First-principles data

Crystal; Symmetry; Case; Theory; Magnetic moment of Y (at the transition state) [μB]; Relaxation volume (at the transition state) [Å³]; Shortest Y-Al distance (at the transition state) [Å]
Al; Fm-3m, #225; vacancy-mediated migration of Y, on Al's site, paired with a vacancy of Al; r2SCAN; 0; 16.7; 2.91